DFT results

HISS predicts that the Ga_Al centre near the interface of Al₂O₃-capped Al₀.₂₅Ga₀.₇₅N(0001) (a-Al₂O₃/Al₀.₂₅Ga₀.₇₅N(000-1) N-face, interface 2, 0.9 Å into the a-Al₂O₃, site bonded to 1 N and 3 O) (remark: one site in one model; shallow levels aren't counted) has a charge state with the lowest formation energy at every Fermi level in the Al₀.₂₅Ga₀.₇₅N gap of 0.00 e.
r2SCAN predicts that an O atom (bonded to 3 Ga at 1.88 to 1.97 Å) in amorphous In-Ga oxide (In:Ga = 1:5) (defect-free, quenched sample 4) (remark: such values missed their lab check; a learned potential made the glass) has a ¹⁷O C_Q of 4.89 MHz and an asymmetry parameter of the nuclear quadrupole interaction of 0.57.
r2SCAN+rVV10 gives the etch step (*P)2(*PCl)GaCl → the surface without it + GaCl(g) (GaCl leaving; once the site has reacted with 1 Cl2) on adsorbate-free GaP(110) (1.25 nm² slab cell) a ZPE(separated products) − ZPE(reactants) of -0.07 eV.
HISS predicts that C on La's site in hexagonal La2O3 in P-3m1 (net spin 3 μB at charge +4 and 2 μB at charge +3, in a metastable form at charge +3) (remark: it has rearranged away from the named sites; the same atoms are lower as another defect; the spin is unsure; the host itself traps this carrier about as well; this method missed its lab check) has an ε(+4/+3) − E_v of 0.89 eV and an E_c − ε(+4/+3) of 5.00 eV.
rev-vdW-DF2 gives SiBr adsorbed on a Si-terminated ZrSi₂(021) slab (axes c < a < b) a shortest Si(adsorbate)–Si(surface) bond length of 2.41 Å, a minimum adsorbate–surface Si–Zr distance of 2.94 Å and a Si–Br bond length in the adsorbate of 2.27 Å.
r2SCAN on HSE06 geometries predicts that Al on Hf's site next to N on O's site in HfZrO4 in Pc (polar orthorhombic phase, Hf and Zr in alternate (001) planes, charge +1, spin 1/2, on the O site with 2 Hf and 1 Zr at a mean 2.11 Å, about C1 symmetry, nucleus: O with 1 Al at 1.92 Å and 2 Zr at 2.05 to 2.14 Å, 2.66 Å from the atom with the most spin) has an eQV_zz/h at the ¹⁷O nucleus of 1.61 MHz and an integrated spin magnetization in the atom's Voronoi volume of 0.021 electrons.
ωB97M-V//ωB97X-D3(BJ) predicts that the reaction of GaH(CH₃)₂ with H₂ to form GaH₂(CH₃) and CH₄ in the gas phase has a H(products) − H(reactants) at 298 K of -25.4 kJ mol⁻¹, a ΔG_r at 1 bar and 100 °C of -30.7 kJ mol⁻¹, a ΔG_r at 1 bar and 200 °C of -31.9 kJ mol⁻¹, a ΔG_r at 1 bar and 300 °C of -32.9 kJ mol⁻¹ and a ΔG_r at 1 bar and 400 °C of -33.5 kJ mol⁻¹.
PBEsol on HSE06 geometries gives a nearest-neighbor Mo_In–V_In pair in bixbyite In₂O₃ (charge +1, spin 1/2, on the In site with 6 O at a mean 2.18 Å and the In site with 6 O at a mean 2.19 Å, about C1 symmetry, nucleus: In with 6 O at 2.13 to 2.22 Å, 4.16 Å from the atom with the most spin) (remark: this charge is never the stable one) a ¹¹⁵In nuclear quadrupole coupling constant of 159 MHz and an integrated spin magnetization in the atom's Voronoi volume of 0.001 electrons.
LAK on r2SCAN geometries gives an O atom (bonded to 3 Ga; 3.88 Å from the defect) at an O vacancy (charge +2; the missing O was bonded to 3 Ga; nearest metals Ga at 2.4 Å, Ga at 2.7 Å, Ga at 2.8 Å, Ga at 3.0 Å and Ga at 3.0 Å) in amorphous Ga₂O₃ (remark: such values missed their lab check; a learned potential made the glass) a ¹⁷O C_Q of 4.13 MHz.
dielectric-dependent range-separated hybrid r2SCAN predicts that Sb on Se's site in free-standing monolayer PdSe2 (pentagonal) (remark: such values missed their lab check) has an ε(+1/0) − E_v of 0.28 eV, an E_c − ε(+1/0) of 2.53 eV, a position of the +1/0 defect transition level relative to E_vac of -6.02 eV, an ε(0/-1) − E_v of 1.53 eV, an E_c − ε(0/-1) of 1.27 eV and a position of the 0/-1 defect transition level relative to E_vac of -4.77 eV.
r2SCAN+rVV10 predicts that polar orthorhombic (Pca21) Hf0.5Zr0.5O2 with Gd on 6.25% of the cation sites, Si on 3.12% of the cation sites and compensating vacancies on 1.56% of the O sites (stress-free, one quasi-random Zr15Hf14Gd2SiO63 cell) (remark: not checked against measurements) has an average ion-clamped dielectric constant ε_∞ of 4.79.
r2SCAN gives an O atom (bonded to 3 In and 1 Zn; 2.74 Å from the defect) at an O vacancy holding one H (charge +1; as H on metal; the missing O was bonded to 2 In and 1 Zn; nearest metals Zn at 1.9 Å, In at 2.2 Å, In at 2.6 Å, Zn at 2.7 Å and In at 3.3 Å) in amorphous ternary oxide containing indium and zinc in a mole ratio of 5 to 1 (remark: not checked against measurements; a learned potential made the glass; includes a lasting rearrangement of the glass; without the cell's charged background, about 0.2 eV higher per unit of positive charge; with the core hole its sign may differ) an initial-state O 1s core-level binding energy shift relative to the O average in the defect-free film of -0.07 eV and an initial-state chemical shift of the O 1s XPS binding energy from the same atom's defect-free value of -0.11 eV.
HSE06 ΔSCF on r2SCAN+rVV10 geometries predicts that a surface N atom (bonded to 2 Si, and to O of the adsorbate; 2.5 Å below the adsorbate-free surface's top heavy atom) beside adsorbed atomic O on β-Si₃N₄(10-10) surface with 4.5 NH₂ and 4.5 NH groups per nm² (at a coverage of 0.76/nm²) (remark: its lab check passed, but had no case like this; at best metastable, as a reacted form is lower; a bond of the surface opens) has a N 1s binding energy (referenced to the vacuum level of the adsorbate-free surface, calibrated to one measured line) of 402.99 eV and a N 1s binding energy shift relative to the substrate peak of 1.59 eV.
r2SCAN+rVV10 predicts that one CO molecule on free-standing 1L h-BN with a triangular nonavacancy of six B and three N, its 9 pore-edge atoms each bearing one H (in its well inside the pore of the sheet) has a pore widening as mean in-plane displacement of the nearest N atoms away from the guest of 0.01 Å, a pore widening as mean in-plane displacement of the nearest H atoms away from the guest of 0.00 Å and a pore widening as mean in-plane displacement of the nearest B atoms away from the guest of 0.00 Å.
HSE06 gives yttrium substituting for tungsten next to one hydrogen adatom in free-standing monolayer 2H-WS₂ (remark: the same atoms are lower as another defect; such sites, shapes and spins missed their lab check) a Bader (QTAIM) charge of the Y atom, q = -2 of 1.71 e, a H–S bond length to the nearest neighbor (q = -2) of 1.41 Å and a Bader (QTAIM) charge of the H atom, q = -2 of 0.03 e.
HISS predicts that the point defect Rhᵢ in ZB GaAs (total spin moment of 2 μB in the +1 charge state and 1 μB in the 0 charge state) (remark: such values missed their lab check) has a spectral width of the emission at T = 0 K (e⁻ capture, initial q = +1) of 0.09 eV and an emission FWHM at 0 K for hole capture in charge state 0 of 0.14 eV.
r2SCAN gives an O atom (bonded to 1 In, 1 Ga and 2 Zn; 3.45 Å from the defect) at an O vacancy (charge +2; the missing O was bonded to 2 In and 1 Zn; nearest metals Zn at 2.3 Å, In at 2.3 Å, In at 2.8 Å, In at 3.1 Å and In at 3.2 Å) in amorphous indium gallium zinc oxide with an atomic ratio of In:Ga:Zn = 2:1:3 (remark: not checked against measurements; a learned potential made the glass; without the cell's charged background, about 0.2 eV higher per unit of positive charge; with the core hole its sign may differ) an initial-state O 1s core-level binding energy shift relative to the O average in the defect-free film of 0.34 eV and an initial-state chemical shift of the O 1s XPS binding energy from the same atom's defect-free value of -0.05 eV.
TASK on r2SCAN geometries gives R3m InGaZnO₄ with 11.1% of the Zn atoms replaced by B (1.4×10²¹ cm⁻³) (host crystal with unmixed Ga and Zn layers at its undoped r2SCAN lattice constants, regularly spaced neutral dopants on sites with mirror symmetry only, without spin-orbit effects) (remark: not checked against measurements; another form is close in energy, and other methods may prefer it) a height of the Fermi level above the conduction band bottom in the undoped crystal with the same free-electron density and a uniform neutralising background of 1.262 eV.
ωB97X-D3(BJ) gives the transition state of the gas-phase oxidative addition TaHCp2 + CH3OH → TaH2(CH3O)Cp2 (on the singlet potential energy surface) an imaginary frequency ν‡ (absolute value) of 1375 cm-1 and a Hirshfeld charge of the first reactant fragment of 0.13 e.
transition-state theory with Eckart tunneling on ωB97M-V//ωB97X-D3(BJ) predicts that the gas-phase insertion AlCl3 + GeH2 → Al(GeH2Cl)Cl2 (remark: this method missed its lab check on rates; in ωB97M-V at 300 °C it's limited by collisions, so only an upper bound; overstated, as the saddle lies below the reactants; may be far slower at low pressure) has a decadic logarithm of the reaction rate constant in cm³ per molecule per second at 100 °C in the high-pressure limit of -9.5, a decadic logarithm of the reaction rate constant in cm³ per molecule per second at 200 °C in the high-pressure limit of -9.4, a decadic logarithm of the reaction rate constant in cm³ per molecule per second at 300 °C in the high-pressure limit of -9.4 and a decadic logarithm of the reaction rate constant in cm³ per molecule per second at 400 °C in the high-pressure limit of -9.4.
rev-vdW-DF2 predicts that Rh(CH₂CHCH₂)(CO)₂(ad) → Rh(CH₂CHCH)(CO)₂(ad) + H(ad) on Al/Rh-terminated RhAl(110) precovered with CH₂CHCH₂ at 2.0 × 10¹⁴ cm⁻² (slab cell with a surface area of 1.01 nm²) (remark: this method missed its lab check on clean surfaces' barriers) has a reaction barrier measured from the adsorbed reactant of 1.00 eV, an E_TS − E(gas-phase reactant) of -1.82 eV and a transition-state energy relative to that on the clean surface, both referenced to the gas phase of 0.04 eV.
optB88-vdW on rev-vdW-DF2 geometries gives an ordered monolayer of the amine C8H19N (R-NH2 → RNH2*, R = octyl) on clean alpha-Al₂O₃ (1-102) (molecules packed at 2.74 per nm², 2 to a cell) (remark: not checked against measurements) a reaction energy per molecule relative to the uncoated surface and gas-phase molecules (negative = favorable) of -2.59 eV.
PBEsol gives the point defect Oᵢ in zincblende ZnTe (in the lowest-energy configuration along its migration path) (remark: not checked against measurements) an elastic dipole P at charge -2, Fermi level at the valence band maximum, with P_ij = P δ_ij (positive for expansion of the host) of 1.7 eV.
r2SCAN predicts that an O atom (bonded to 2 Al at 1.72 to 1.74 Å and 1 La at 2.36 Å; bonded to the added La; 2.8 Å into the amorphous Al2O3 from the electrode's outer plane) at La on Ta's site (0.8 Å outside the electrode's outer plane) in a stack of TaN(001)/a-Al₂O₃/TaN(001) stack with 4.8 extra O atoms per nm² (remark: one small model of the interface; the stack has a lower, rebuilt form; includes a wider rearrangement of the stack; atoms move off their sites) has a Bader charge on O in the ground state of -1.64 e and a core-hole-induced increase in on-site electron occupation for bands within about 1 eV of E_F of 0.00.